First-principles data

[r²SCAN] hcp-Ru STGB (11-21)[1-100] with Cl solute, Ru substitutional site, 3.2 Å off the boundary plane, 1 solute/0.84 nm² (remark: this method missed its lab check): solute segregation energy, referenced to a substitutional site in bulk Ru (negative values favour segregation) = -0.16 eV